DFT results

At the HSE06 level, Ge at the Al position (12-fold site) in Al11Sr3 (C2/m) (1/22 substitution) (remark: doubtful: the cells may differ in a second way, such as a distortion that only some of them made, so their differences needn't come from the stated change) shows a density of states N(E) averaged over approximately E_F ± 0.4 eV of 0.243 states/eV per atom. At the HSE06 level, a (110)-oriented surface of Mo8Ta3 (C2/m) (slab thickness = 8.3 Å) (remark: doubtful: it includes the strain energy of another functional's geometry) shows a surface formation energy of 3.48 J/m^2. At the r²SCAN+D3(BJ)-ATM level, a neutral native Zn interstitial in ZnPdSr2 (R3m) (vs. pure elements, 28 atoms/cell) shows a formation energy E_f of 0.11 eV. According to PBEsol, CrZrCN (R3m) (remark: not the ground state; without LO-TO splitting) has a highest-frequency Γ mode without LO–TO splitting of 635 cm-1. At the TPSS level, WMoMg2Se8 (P2) shows a density of states N(E) averaged over approximately E_F ± 0.4 eV of 0.362 states/eV per atom. According to HSE06, PbSnZn4Ge2As8 (C2) has an electron band mass of 0.04 m₀. At the MACE-MPA-0 (machine-learned potential) level, Sc substituting for Ag in AgAlTe2 (I-42d) (1 in 10) shows a substitution energy E_sub of -0.40 eV. At the HSE06 level, a neutral Ca interstitial in BaCaN4 (C2) (24-atom cell, from the pure elements) (remark: doubtful: it includes the strain energy of another functional's geometry) shows a formation energy E_f of 2.36 eV. According to HSE06, IrNiKCl6 (P312) has a computed widest gap in the density of states around E_F of 3.560 eV, a computed ε(lowest unoccupied) − ε(highest occupied) of 3.560 eV and a maximum atom-resolved spin moment of 1.663 μB. At the HSE06 level, a (010)-oriented surface of Ni2V4P3 (Amm2) (slab thickness = 20.9 Å) shows a WF of 4.10 eV. According to r2SCAN, Ca2MgZn4Al3 (C222) has a density of states N(E) averaged over approximately E_F ± 0.4 eV of 0.401 states/eV per atom. According to LDA, Pd at the Si position (site 2 of 2) in SiSe2 (P21/c) (1/8 substitution) (remark: doubtful) has a net spin magnetic moment per cell of 0.121 μB and a maximum atom-resolved spin moment of 0.038 μB. At the PBEsol level, a (001)-oriented surface of Ag5AuY6 (P2/m) (slab thickness = 15.2 Å) shows a surface formation energy of 1.14 J/m^2. At the MACE-MPA-0 (machine-learned potential) level, LaLuTa2N4O2 (Fmm2) shows a volume per atom of 12.8 A^3/atom. At the r²SCAN+D3(BJ) level, Cl at the O position (6-fold site) in orthorhombic CuLa2O4 (1/16 substitution) shows a substitution energy E_sub of 3.04 eV. According to SCAN+rVV10, the (11-20) surface of Ti2RhC (R-3m) (8.9 Å film) has a WF of 3.66 eV.